Simulation summary

LC-ωPBE-D3(BJ)/SMD//B3LYP-D4 with no outer waters run on ligand exchange [Ca(H2O)9]²⁺ + HO2⁻ ⇄ [Ca(HO2)(H2O)6]⁺ + 3 H2O in aqueous medium, ligand, in any protonation state: peroxide (remark: the same calculation in ωB97M-V/SMD missed its lab check; the method's mean absolute error on like measurements is 8.8 log units) finished: log₁₀ K_bind (25 °C) = 11.5